Calculated properties

compound; space group; system; functional; remark; result
4H-SiC; P6_3mc, no. 186; N interstitial defect, total magnetic moment 1 μB for q = 0 and 0 μB for q = -1, metastable configuration at q = -1; HISS; "from an extrapolated curve; such barriers missed their lab check, and real ones can be far lower"; classical barrier for hole capture at charge state -1 (configuration-coordinate diagram) 0.97 eV
β-Si3N4; -; Cr substituting for Si, spin magnetic moments of 3 and 4 μB in charge states -1 and -2, respectively; DD-r2SCAN; such barriers missed their lab check, and real ones can be far lower; "ΔEb for electron capture, q = -1 (classical, from potential energy curves along the configuration coordinate) 0.83 eV; Marcus barrier for electron capture in charge state -1 0.68 eV"
α-Al2O3; -; Cd substituting for Al, spin magnetic moments of 2 and 1 μB in charge states +1 and 0, respectively; DD-r2SCAN; such barriers missed their lab check, and real ones can be far lower; "classical barrier for hole capture at charge state 0 (configuration-coordinate diagram) 0.17 eV; Marcus hole-capture barrier, q = 0 0.09 eV"
wurtzite AlN; P6_3mc, no. 186; Cd substituting for Al, spin magnetic moments of 1 and 0 μB in charge states 0 and -1, respectively; HISS; "from an extrapolated curve; such barriers missed their lab check, and real ones can be far lower"; classical barrier for hole capture at charge state -1 (configuration-coordinate diagram) 0.20 eV
diamond cubic Si; Fd-3m; Zn on Si's site next to interstitial Ni, net spin 2 μB at charge 0 and 1 μB at charge -1; DFT (r2SCAN); "the spin is unsure; from an extrapolated curve; such barriers missed their lab check, and real ones can be far lower"; "ΔEb for electron capture, q = 0 (classical, from potential energy curves along the configuration coordinate) 0.10 eV; classical barrier for hole capture at charge state -1 (configuration-coordinate diagram) 0.80 eV"
InGaZnO4; P2/m, no. 10; O monovacancy, cation-ordered structure, O site coordinated by 1 Ga + 3 In, average distance 2.15 Å, total magnetic moment 0 μB for q = +2 and 1 μB for q = +1, metastable configuration for q = +1; HISS; "one charge is never the lowest (negative U); from an extrapolated curve; such barriers missed their lab check, and real ones can be far lower"; "ΔEb for electron capture, q = +2 (classical, from potential energy curves along the configuration coordinate) 0.06 eV; Marcus barrier for electron capture in charge state +2 0.07 eV; Marcus hole-capture barrier, q = +1 1.51 eV"
wurtzite GaN; P63mc; Mn on Ga's site next to a vacancy of Ga, net spin 2 μB at charge -1 and 3 μB at charge -2; hybrid DFT (HSE06); "the spin is unsure; may be a broken-symmetry spin state; the carrier changes its orbital on the way; from an extrapolated curve; such barriers missed their lab check, and real ones can be far lower"; "ΔEb for electron capture, q = -1 (classical, from potential energy curves along the configuration coordinate) 0.20 eV; classical barrier for hole capture at charge state -2 (configuration-coordinate diagram) 0.83 eV"
m-HfO2; -; Ca substituting for Hf, spin magnetic moments of 1 and 0 μB in charge states -1 and -2, respectively; DFT (r2SCAN); "one charge is never the lowest (negative U); the host also self-traps holes; from an extrapolated curve; such barriers missed their lab check, and real ones can be far lower"; "classical barrier for hole capture at charge state -2 (configuration-coordinate diagram) 0.00 eV; Marcus hole-capture barrier, q = -2 0.00 eV"
beta-Ga2O3; C2/m; Pt on Ga's site, on the Ga site with 6 O neighbours at a mean 2.00 Å, net spin 0 μB at charge +1 and 1 μB at charge 0; hybrid DFT (HSE06); "the host also self-traps holes; such barriers missed their lab check, and real ones can be far lower"; classical barrier for hole capture at charge state 0 (configuration-coordinate diagram) 0.71 eV
ordered Hf0.5Zr0.5O2; Pc, no. 7; Zr monovacancy, spin magnetic moments of 0 and 1 μB in charge states 0 and -1, respectively; hybrid DFT (HSE06); "the same atoms are lower as another defect; a lower electronic state was found; one vibration describes it poorly; from an extrapolated curve; such barriers missed their lab check, and real ones can be far lower"; "ΔEb for electron capture, q = 0 (classical, from potential energy curves along the configuration coordinate) 0.02 eV; Marcus barrier for electron capture in charge state 0 0.03 eV"
diamond-cubic Ge; Fd-3m; N on Ge's site next to a vacancy of Ge, net spin 1 μB at charge 0 and 0 μB at charge -1; HISS; "the spin is unsure; a lower electronic state was found; from an extrapolated curve; such barriers missed their lab check, and real ones can be far lower"; classical barrier for hole capture at charge state -1 (configuration-coordinate diagram) 0.06 eV
zinc-blende InP; -; P monovacancy, spin magnetic moments of 1 and 0 μB in charge states 0 and -1, respectively; DFT (r2SCAN); "one charge is never the lowest (negative U); from an extrapolated curve; such barriers missed their lab check, and real ones can be far lower"; classical barrier for hole capture at charge state -1 (configuration-coordinate diagram) 0.22 eV
bixbyite In2O3; Ia-3; vacancy of O next to a vacancy of O, net spin 1 μB at charge +3 and 0 μB at charge +2, in a metastable form at charge +3; HISS; "one charge is never the lowest (negative U); the pair isn't bound at some charges; the host also self-traps holes; such barriers missed their lab check, and real ones can be far lower"; "classical barrier for hole capture at charge state +2 (configuration-coordinate diagram) 0.30 eV; Marcus hole-capture barrier, q = +2 0.37 eV"
α-quartz SiO2; -; P substituting for O, total magnetic moment 1 μB for q = +4 and 0 μB for q = +3, metastable configuration at q = +3; HISS; "it has rearranged away from the named sites; one charge is never the lowest (negative U); a lower electronic state was found; an unsure charge correction; such barriers missed their lab check, and real ones can be far lower"; "classical barrier for hole capture at charge state +3 (configuration-coordinate diagram) 1.74 eV; Marcus hole-capture barrier, q = +3 1.62 eV"
C; Fd-3m, no. 227; H interstitial defect, spin magnetic moments of 1 and 0 μB in charge states 0 and -1, respectively; hybrid DFT (HSE06); such barriers missed their lab check, and real ones can be far lower; ΔEb for electron capture, q = 0 (classical, from potential energy curves along the configuration coordinate) 2.38 eV
monoclinic ZrO2; P21/c; Te on O's site, on the O site with 4 Zr neighbours at a mean 2.21 Å, net spin 1 μB at charge +5 and 0 μB at charge +4, in a metastable form at charge +4; DD-r2SCAN; "it has rearranged away from the named sites; one charge is never the lowest (negative U); an unsure charge correction; the host also self-traps holes; such barriers missed their lab check, and real ones can be far lower"; "classical barrier for hole capture at charge state +4 (configuration-coordinate diagram) 0.21 eV; Marcus hole-capture barrier, q = +4 0.15 eV"